Al₂In₃N₄As in #44 by PET-MAD-S 1.6 (machine-learned potential) → volume 15.3 Å³ per atom
GaIn₇Se₄S₄ in #156 by HSE06+D3 → volume 27.9 Å³ per atom
CdZn₂Pd₃Y₃ in #38 by PET-OMat-S (machine-learned potential) → volume 20.6 Å³ per atom
BeSe₂ in #194, external pressure of 2 GPa by PBEsol+D3 → volume 17.8 Å³ per atom